Simulation summary

* w-aluminum nitride, boron–scandium complex (B(Al)–Sc(Al)), defect charge 0, C1 point symmetry: PBEsol at r²SCAN's lattice mean B–N distance (defect B to 3 N neighbours) 1.644 Å